Calculated properties

tetragonal BePdLi (space group P4mm, no. 99) | r2SCAN | bulk modulus: 48 GPa
monoclinic GaCuLaBaO5 (space group Cc, no. 9) | r2SCAN | bulk modulus: 109 GPa